- AlOs (Pm$\bar{3}$m), solute Ag atoms, element-rich limits at μ$_{i}$ = μ$_{i}$(pure element) or where a vacancy formation energy reaches zero, other compounds neglected: r2SCAN meta-GGA (remark: this method missed its lab check; this route is in doubt) equilibrium activation energy of diffusion by Os vacancies, from its most stable site (Os-rich) 4.26 eV, equilibrium activation energy of diffusion by Al vacancies, from its most stable site (Os-rich) 7.16 eV, equilibrium activation energy of diffusion by Os vacancies, from its most stable site (Al-rich) 3.38 eV, equilibrium activation energy of diffusion by Al vacancies, from its most stable site (Al-rich) 9.81 eV